DFT results

| crystal | system | theory | remark | computed mean Bi p-like gap-state energy above the VB edge [eV] | computed lower edge of the Bi p gap level relative to the VBM [eV] | computed upper edge of the Bi p gap level relative to the VBM [eV] | occupation of the Bi p level between the VBM and CBM [%] | Bi-projected weight of the Bi p-derived gap state [%] |
|---|---|---|---|---|---|---|---|---|
| P63mc GaN containing 2.7×10²¹ cm⁻³ of Bi_N substitutional defects (6.25% of N sites) | neutral dopants in a periodic supercell, undoped r2SCAN lattice parameters, without SOC | LAK on r2SCAN geometries | not checked against measurements; the doped cell is a semimetal | 0.90 | 0.02 | 1.48 | 100 | 35 |